- Ba3LaGaIr2O12 [R3m]: DFT-r2SCAN calculated Eg 0.65 eV
- Li3Y2InF12 [P2/c]: DFT-r2SCAN calculated Eg 5.50 eV
- Cd5Mn2Fe8Ga6S28 [I-42m]: DFT-HSE06 calculated Eg 1.66 eV
- CsAgI2 [C2/c]: DFT-HSE06 calculated Eg 3.56 eV
- NaRu(OH)6 [R-3]: DFT-HSE06 calculated Eg 2.50 eV
- GaAsSe [Pbam]: DFT-HSE06 calculated Eg 2.04 eV
- Al2(N3)3N [R-3m]: DFT-HSE06 calculated Eg 2.94 eV
- Be3SiB2 [I-42d]: DFT-HSE06 calculated Eg 0.48 eV
- Sr2Al6O11 [Pnnm]: DFT-HSE06 calculated Eg 5.93 eV
- MoCo [Cmme]: DFT-r2SCAN calculated Eg 0.00 eV
- GaNbWS5 [P3]: r²SCAN+rVV10 calculated Eg 0.00 eV
- Hf3Nb5S4 [C2/m]: DFT-r2SCAN calculated Eg 0.00 eV